{"compound": "(001) TaMoB surface", "space_group": "Cmcm", "system": "7.9 Å film", "method": "BEEF-vdW", "remark": "doubtful: it includes the strain energy of another functional's geometry", "surface formation energy [J/m2]": 3.6}
{"compound": "(100) Hf2IrSi2 surface", "space_group": "Immm", "system": "7.5 Å film", "method": "DFT (r2SCAN)", "computed band gap [eV]": 0.0}
{"compound": "Cs3RbSc4S8", "space_group": "R3m", "method": "DFT (r2SCAN)", "enthalpy of formation [eV atom⁻¹]": -2.0}
{"compound": "SrAuZn11", "space_group": "P-1", "system": "neutral Zn vacancy (next to 1 Au, 1 Sr and 12 Zn), 26-atom cell, from the pure elements", "method": "PET-OMat-S (machine-learned potential)", "formation enthalpy [eV]": 0.6}